bare, unpassivated ($\bar{1}$11) surface of the monoclinic polymorph of ZrO$_2$, C atom (bonded to 3 H and Al; one of 2 alike) of intact adsorbed AlMe2(OiPr), coverage = 0.75/nm2 / r2SCAN ΔSCF on r2SCAN+rVV10 geometries (remark: its lab check passed, but had no case like this) / C 1s core ionization energy (relative to the vacuum level of the surface with no adsorbate, calibrated using one experimental peak): 288.56 eV
Cu(111) (clean surface), C atom (bonded to N and 3 C) of intact adsorbed tBuNH2, coverage = 1.14/nm2 / RPBE ΔSCF on r2SCAN+rVV10 geometries (remark: its lab check passed, but had no case like this; the hole is probably overscreened in this small cell) / E$_B$(C 1s) (E$_F$ = 0, calibrated to one experimental line): 286.55 eV
F-terminated Si(100)-(2×1) (one F per dimer atom), C atom (bonded to 3 H and N; one of 10 alike) of intact adsorbed Ta(NMe2)5, coverage = 0.85/nm2 / r2SCAN ΔSCF on r2SCAN+rVV10 geometries (remark: its lab check passed, but had no case like this; at best metastable, as a reacted form is lower) / C 1s core ionization energy (relative to the vacuum level of the surface with no adsorbate, calibrated using one experimental peak): 291.00 eV
F-terminated m-HfO$_2$($\bar{1}$11) (18.3 F nm⁻²), C atom (bonded to H, 2 C and Mg; C-C 1.39 to 1.49 Å, C-Mg 2.28 Å) of intact adsorbed MgCp2, coverage = 0.76/nm2 / HSE06 ΔSCF on r2SCAN+rVV10 geometries (remark: its lab check passed, but had no case like this; the surface is metastable, as it has a lower form; partly dissociated, with a bond stretched by over 18%; a bond of the surface opens) / C 1s core ionization energy (relative to the vacuum level of the surface with no adsorbate, calibrated using one experimental peak): 291.13 eV
hydroxylated anatase TiO2(001), with 4.7 terminal OH per nm², C atom (bonded to 3 H and C) of intact adsorbed BuOH, coverage 0.78 per nm² / r2SCAN ΔSCF on r2SCAN+rVV10 geometries (remark: the real surface's full reconstruction is left out) / C 1s core ionization energy (relative to the vacuum level of the surface with no adsorbate, calibrated using one experimental peak): 290.14 eV
hydroxylated alpha-phase Al$_2$O$_3$ (0001) with 15.3 × 10¹⁴ bridging OH groups per cm², C atom (in a molecule with no bond to the surface; bonded to 3 H and C; one of 6 alike) of intact adsorbed 2,2,6,6-tetramethyl-3,5-heptanedione (enol), coverage = 0.73/nm2 / HSE06 ΔSCF on r2SCAN+rVV10 geometries (remark: its lab check passed, but had no case like this) / C 1s core ionization energy (relative to the vacuum level of the surface with no adsorbate, calibrated using one experimental peak): 289.75 eV
GaN(10-10), with one NH2 on each top Ga and one H on each top N, C atom (in C5H7O2, which has no bond to the surface; bonded to O and 2 C; one of 2 alike) of reacted acetylacetone (enol) (split into C5H7O2 (with no bond to the surface) and H (on N)), coverage 1.01 per nm² / PBEsol ΔSCF on r2SCAN+rVV10 geometries (remark: its lab check passed, but had no case like this; other products may be lower) / C 1s core ionization energy (relative to the vacuum level of the surface with no adsorbate, calibrated using one experimental peak): 290.74 eV
Ru(0001)-(2×2) with 0.25 ML of O in hcp sites, C atom (bonded to 2 H and 2 C) of intact adsorbed CpH, coverage = 0.99/nm2 / r2SCAN ΔSCF on r2SCAN+rVV10 geometries (remark: its lab check passed, but had no case like this; a bond of the surface opens) / E$_B$(C 1s) (E$_F$ = 0, calibrated to one experimental line): 284.27 eV
Al(111) (clean surface), C atom (bonded to O and Co; one of 2 alike) of intact adsorbed CoCp(CO)2, coverage = 0.91/nm2 / RPBE ΔSCF on r2SCAN+rVV10 geometries (remark: its lab check passed, but had no case like this; partly dissociated, with a bond stretched by over 18%) / E$_B$(C 1s) (E$_F$ = 0, calibrated to one experimental line): 285.97 eV
AlN(0001), with three F for every four top Al atoms, C atom (bonded to 3 H and N; C-N 1.49 Å; one of 2 alike) of intact adsorbed Hf(NMe2)4, coverage 1.00 per nm² / HSE06 ΔSCF on r2SCAN+rVV10 geometries (remark: its lab check passed, but had no case like this; the slab has an unscreened polarization field; partly dissociated, with a bond stretched by over 18%; the slab's own field lowers the top's lines by roughly 0.55 eV against the substrate's; a bond of the surface opens) / C 1s core ionization energy (relative to the vacuum level of the surface with no adsorbate, calibrated using one experimental peak): 291.48 eV
(101) face of alpha-cristobalite SiO$_2$ carrying 4.9 hydroxyls per square nanometre as single silanols, C atom (in a molecule with no bond to the surface; bonded to 2 H, N and C; one of 4 alike) of intact adsorbed Zr(NEtMe)4, coverage = 0.61/nm2 / PBEsol ΔSCF on r2SCAN+rVV10 geometries (remark: its lab check passed, but had no case like this; at best metastable, as a reacted form is lower) / C 1s core ionization energy (relative to the vacuum level of the surface with no adsorbate, calibrated using one experimental peak): 290.93 eV
Co(0001) (clean surface), C atom (bonded to 2 H, C and Ga; C-C 1.52 Å, C-Ga 2.00 Å) of intact adsorbed GaEt3, coverage = 1.19/nm2 / r2SCAN ΔSCF on r2SCAN+rVV10 geometries (remark: its lab check passed, but had no case like this; at best metastable, as a reacted form is lower) / E$_B$(C 1s) (E$_F$ = 0, calibrated to one experimental line): 283.22 eV
(0001) face of beta-Si$_3$N$_4$ bearing 6.0 NH$_2$ and 6.0 NH species per square nanometre, C atom (in a molecule with no bond to the surface; bonded to 3 H and C; one of 4 alike) of intact adsorbed Hf(NEtMe)4, coverage = 0.67/nm2 / r2SCAN ΔSCF on r2SCAN+rVV10 geometries (remark: its lab check passed, but had no case like this) / C 1s core ionization energy (relative to the vacuum level of the surface with no adsorbate, calibrated using one experimental peak): 289.62 eV
bare (111) face of Cu$_2$O, C atom (in C5HF6O2; bonded to H and 2 C) of reacted hexafluoroacetylacetone (enol) (split into C5HF6O2 (on Cu) and H (on O)), coverage = 0.81/nm2 / PBEsol ΔSCF on r2SCAN+rVV10 geometries (remark: its lab check passed, but had no case like this; another termination may be more stable; the surface is metastable, as it has a lower form; includes a rearrangement of the slab; other products may be lower; less sure, as electrons probably drifted into a level that the hole pulls down) / C 1s core ionization energy (relative to the vacuum level of the surface with no adsorbate, calibrated using one experimental peak): 289.75 eV
bare (110) face of GaAs, C atom (bonded to 2 F and C, and to Ga of the surface) of intact adsorbed hexafluorobutadiene, coverage = 0.74/nm2 / PBEsol ΔSCF on r2SCAN+rVV10 geometries (remark: its lab check passed, but had no case like this) / C 1s core ionization energy (relative to the vacuum level of the surface with no adsorbate, calibrated using one experimental peak): 293.04 eV
Ir(111) (clean surface), C atom (bonded to H and 2 C) of intact adsorbed HfCp(NMe2)3, coverage = 0.98/nm2 / RPBE ΔSCF on r2SCAN+rVV10 geometries (remark: its lab check passed, but had no case like this; partly dissociated, with a bond stretched by over 18%) / E$_B$(C 1s) (E$_F$ = 0, calibrated to one experimental line): 283.76 eV
Mo(110) slab with a p(2×1) array of O adatoms in threefold-coordinated hollows (½ monolayer), C atom (in C9H21O3Ti; bonded to H, O and 2 C; one of 3 alike) of reacted Ti(OiPr)4 (split into C9H21O3Ti (on Mo and O) and C3H7O (on Mo)), coverage = 0.55/nm2 / RPBE ΔSCF on r2SCAN+rVV10 geometries (remark: its lab check passed, but had no case like this; other products may be lower) / E$_B$(C 1s) (E$_F$ = 0, calibrated to one experimental line): 286.05 eV
hydrogen-passivated Si$_{0.5}$Ge$_{0.5}$(100)-2×1 surface (one H on each dimer atom), C atom (in CH3; bonded to 3 H, and to Si of the surface) of reacted ZnMe2 (split into CH3Zn (on Ge) and CH3 (on Si)), coverage = 0.82/nm2 / HSE06 ΔSCF on r2SCAN+rVV10 geometries (remark: its lab check passed, but had no case like this; one random arrangement of the alloy; other products may be lower) / C 1s core ionization energy (relative to the vacuum level of the surface with no adsorbate, calibrated using one experimental peak): 288.99 eV
bare In0.5Ga0.5As(110), C atom (bonded to H, N and C; one of 2 alike) of intact adsorbed pyridine, coverage 0.69 per nm² / PBEsol ΔSCF on r2SCAN+rVV10 geometries (remark: its lab check passed, but had no case like this; the alloy is an ordered stand-in; less sure, as electrons probably drifted into a level that the hole pulls down) / C 1s core ionization energy (relative to the vacuum level of the surface with no adsorbate, calibrated using one experimental peak): 290.84 eV
Ta$_2$O$_5$ (amorphous, 4.7 surface OH per nm²), C atom (in C8H19N2Ta; bonded to 2 H, N and C; C-N 1.47 Å, C-C 1.52 Å) of the adsorbed product of the step O-H* + O-Ta(NtBu)(NEt2)2* → (O)2Ta(NtBu)(NEt2)* + HNEt2 (earlier: Ta(NtBu)(NEt2)3 binds at O-H and loses NEt2 as HNEt2), coverage = 0.79/nm2 / r2SCAN ΔSCF on r2SCAN+rVV10 geometries (remark: its lab check passed, but had no case like this; one small patch, and a learned potential made the glass; the surface is metastable, as it has a lower form; the product may have lower forms) / C 1s core ionization energy (relative to the vacuum level of the surface with no adsorbate, calibrated using one experimental peak): 290.04 eV